Computed values

[r²SCAN] tetragonal AuCu4Pd15 in P4/mmm: interband contribution to ε2 at 3 eV = 9.4, interband contribution to ε2 at 5 eV = 5.4